orthorhombic magnesium germanium nitride was studied in r2SCAN+rVV10, where its magnetic moment per atom equals 0.00 μB/atom. Within r2SCAN+rVV10, monoclinic CuInMgTe₃ (#8) is found to have a volume per atom of 31.1 Å³ per atom. Within DFT-r2SCAN, monoclinic In₇N₈Y (#8) is found to have a volume per atom of 15.9 Å³ per atom. Within DFT-r2SCAN, hexagonal Al₂Cu₃Ti (#194) is found to have a volume per atom of 13.5 Å³ per atom. The (101) surface of La2AlSb4 (P-4m2) was studied in r2SCAN+rVV10, where its surface energy per unit area equals 0.87 J/m². Within DFT-HSE06, triclinic In₂(N₂H₆)F₈·2H₂O (#2) is found to have a calculated smallest direct band-gap energy Eg,dir of 7.25 eV. Within r2SCAN+rVV10, tetragonal cadmium silicon phosphide (#115) is found to have an E_f of -0.17 eV/atom. Experiment gives CdSiP2 (I-42d) a formation enthalpy of -108.8 kJ/mol. Within HSE06, as a correction to r2SCAN, a (100) slab of orthorhombic CBTSe (#40) (remark: about 0.9 eV more on a face of like energy) is found to have an electron affinity (EA) from the HSE06 hybrid functional of 2.77 eV and a HSE06 ionization potential of the most stable surface of 4.40 eV. Within DFT-PBEsol, a (210) slab of C15 Laves phase CeIr₂ is found to have a surface energy per unit area of 2.18 J/m². Within DD-RSH-CAM with spin-orbit coupling, orthorhombic O₁₂Sn₅Ti (#65) is found to have a calculated band gap of 4.61 eV. hexagonal gallium telluride was studied in r2SCAN+rVV10, where its energy per unit area required to peel a layer from the bulk equals 14.8 meV/Å^2 and its non-dispersion part of the exfoliation energy equals 2.72 meV/Å^2. Within DFT-r2SCAN, a (111) slab of C-type lutetium oxide is found to have an IP of 5.68 eV. orthorhombic NbRhTe₅ (#63) was studied in r2SCAN+rVV10, where its E_f equals -0.42 eV/atom. tetragonal BeHgTe₂ (#122) was studied in DD-r2SCANH with spin-orbit coupling, where its minimum direct energy gap less the fundamental gap with the dielectric-dependent hybrid DD-r²SCANH equals 0.00 eV. Within PBE0, cubic F₄₈MgSn₇Ti₈ (#225) is found to have a magnetic moment per atom of 0.00 μB/atom. The (001) surface of Na2HgF4 (I41/amd) was studied in r2SCAN+rVV10, where its E_vac − E_CBM (semilocal DFT) equals 3.98 eV and its ionisation energy I at the semilocal level equals 6.73 eV. Within r2SCAN+rVV10, a (001) slab of monoclinic Ag₂GeHgSTe₃ (#8) (remark: may be polar) is found to have a surface energy per unit area of 0.66 J/m². Within DFT-r2SCAN, tetragonal CaLa₅S₈ (#82) is found to have a theoretical density of 4.94 g/cm³, an energy relative to the most stable decomposition products of 21 meV atom⁻¹, an E_coh of 5.72 eV/atom and a density of states at the Fermi level of 0.53 per eV per atom. Within DFT-r2SCAN, a (101̄4) slab of rhombohedral Co₂Mn₃ (#166) is found to have a surface energy per unit area of 2.36 J/m². Within DFT-r2SCAN, cubic Hf₂IrTc (#225) is found to have a modulus of rigidity (G) of 114 GPa and a modulus of elasticity of 291 GPa. Within r2SCAN+rVV10, a (010) slab of orthorhombic Hf₂NTi (#71) is found to have a surface energy per unit area of 2.26 J/m². Within G₀W₀@r2SCAN, with the vacuum from r2SCAN, a (111) slab of cubic O₈SnZr₃ (#215) (remark: from the mean of two faces 0.3 eV apart; about 0.6 eV more on a face of like energy) is found to have a one-shot GW electron affinity at the most stable facet of 2.36 eV and an ionisation energy of the most stable surface (G₀W₀) of 8.44 eV. Within DFT-r2SCAN, monoclinic Se₃Zr₂ (#12) is found to have a theoretical density of 5.99 g/cm³, an energy relative to the most stable decomposition products of 12 meV atom⁻¹, an E_coh of 5.37 eV/atom and a density of states at the Fermi level of 0.50 per eV per atom. Within DFT-r2SCAN, monoclinic ReSi₁₆Ti₁₅ (#8) is found to have a magnetic moment per atom of 0.00 μB/atom.